Simulation summary

When Sr2LiCuP2 [Pmm2, #25] is calculated with r2SCAN meta-GGA, the enthalpy of formation is -1.00 eV atom⁻¹. We ran rVV10 on C3H6CrN2O6 [P21/m] and found that its enthalpy of formation is -0.54 eV atom⁻¹.